Simulation summary

compound, case, method, remark, internal Si-H bond length of the adsorbate [Å], internal Si-Cl bond length of the adsorbate [Å]
"CH2CHCH2-precovered (6.3 nm⁻²), Si-terminated CoSi2(111) with adsorbed SiH3Cl", slab cell with a surface area of 1.12 nm², rev-vdW-DF2, the surface itself rearranges; the search may have missed a lower arrangement of the layer, 1.49, 2.07